First-principles data

When gaseous Co(O)H⁻ (quartet, anion of: hydridooxocobalt) is calculated with ωB97X-D3(BJ), the harmonic wavenumber (mode 1 of 4 in ascending order) is 287 cm-1, the harmonic wavenumber (mode 2 of 4 in ascending order) is 288 cm-1, the harmonic wavenumber (mode 3 of 4 in ascending order) is 867 cm-1 and the harmonic wavenumber (mode 4 of 4 in ascending order) is 1550 cm-1.
We ran GGA-PBEsol on the band of the Mo-O stretch of O bonded to Mo (mixed with the bend of NH bonded to Al and Mo; the higher in wavenumber of 2 such; one mode per cell) at the reacting site after the step N-H* + MoO2Cl2 → N-MoO2Cl* + HCl on AlN(10-10), with one NH2 on each top Al and one H on each top N (0.9 nm² cell) (remark: the product may have lower forms) and found that its harmonic wavenumber is 962 cm-1.
We ran r²SCAN+rVV10 on the band of the bend of OH bonded to two Al and Hf (the higher in wavenumber of 2 such; one mode per cell) at the reacting site after the step O-H* + HfI4 → O-HfI3* + HI on hydroxylated α-Al2O3(0001) slab bearing 15.3 bridging OH per square nanometer of surface (A_cell = 1.4 nm²) (remark: such values missed their lab check in r2SCAN+rVV10; the product may have lower forms) and found that its harmonic wavenumber is 1120 cm-1 and its harmonic wavenumber with D in place of H is 835 cm-1.
We ran r²SCAN+rVV10 on the band of the C-H stretch of CH3 bonded to N (the 3rd highest in wavenumber of 5 such; one mode per cell) at the reacting site after the step Hf(NMe2)4 → Hf(NMe2)3* + NMe2* on bare Ru(0001) (1.0 nm² cell) (remark: such values missed their lab check in r2SCAN+rVV10; the product may have lower forms) and found that its harmonic wavenumber is 2890 cm-1, its anharmonic wavenumber (Morse estimate) is 2759 cm-1 and its harmonic wavenumber with D in place of H is 2083 cm-1.
When the band of the bend of OH bonded to Si (mixed with the Si-O stretch of OH bonded to Si; the lower in wavenumber of 2 such; 2 modes per cell) at the reacting site before the step O-H* + O-HfCl3* → (O)2HfCl2* + HCl (earlier: HfCl4 binds at O-H and loses Cl as HCl) on amorphous SiO2 with 4.1 OH per nm² (1.5 nm² cell) is calculated with rev-vdW-DF2 (remark: such values missed their lab check in r2SCAN+rVV10; one small patch, and a learned potential made the glass), the harmonic wavenumber (intensity-weighted mean) is 855 cm-1.
When the band of the symmetric C-H stretch of CH3 bonded to Si (3 modes per cell) at the reacting site after the step O-H* + SiMe3Cl → O-SiMe3* + HCl on hydroxylated (-111) surface of monoclinic HfO2 with 2.3 terminal OH/nm² and 2.3 bridging OH/nm² (A_cell = 1.3 nm²) is calculated with GGA-PBEsol (remark: such values missed their lab check in r2SCAN+rVV10; the product may have lower forms), the harmonic wavenumber (intensity-weighted mean) is 2932 cm-1.
We ran PBEsol at r²SCAN's lattice on interstitial Fe next to interstitial H in diamond cubic Si (space group Fd-3m) (charge +1, Cs symmetry, local vibrational mode: the highest of 2, mainly a stretch of Si-H) and found that its harmonic wavenumber (64-site cell, one k-point) is 1229 cm-1.
We ran RPBE at r²SCAN's lattice on the complex formed by C on the Si site and C on the N site in beta-silicon nitride (charge -3, C1 symmetry, local vibrational mode: the 2nd highest of 2 found about its light atoms, in a phonon gap) (remark: its lab check passed, but had no case like this; further local modes may be missing; may lie within the host's longitudinal optical band) and found that its harmonic wavenumber is 761 cm-1.